Computed values

[HSE06 ΔSCF on r2SCAN+rVV10 geometries] α-cristobalite SiO2(101) with 4.9 single silanols per nm², C atom (in a molecule with no bond to the surface; bonded to H, N and 2 C; one of 2 alike) of intact adsorbed SiH3(NiPr2), coverage 0.61 per nm² (remark: not checked against measurements): core-level C 1s binding-energy shift (relative to C bonded to H, N and 2 C in gaseous SiH3(NiPr2)) = 0.05 eV